Within r2SCAN+rVV10, MgRhF6 (C2/m, No. 12) is found to have a magnetic moment of 0.12 μB per atom.

In the lab, MnAs (P63/mmc) shows a saturation moment per atom of 1.7 μB (NiAs type, 0 K). Within r2SCAN, α-manganese monoarsenide is found to have a magnetic moment of 1.82 μB per atom.

monoclinic Cr3Se4 (C2/m) was studied in r2SCAN, where its magnetic moment equals 1.43 μB per atom.

Within r2SCAN, HfTaMn2 (P4/mmm, No. 123) is found to have a magnetic moment of 0.14 μB per atom.

Within r2SCAN+U, Ba3NiSb2O9 (P63/mmc) is found to have a magnetic moment of 0.00 μB per atom.

Within r2SCAN+rVV10, BaSrAu (P3m1) is found to have a magnetic moment of 0.07 μB per atom.

Within r2SCAN+rVV10, EuSb2F12 (C2) is found to have a magnetic moment of 0.46 μB per atom.

SrV2(P2O7)2 (P-1, No. 2) was studied in r2SCAN+U, where its magnetic moment equals 0.19 μB per atom.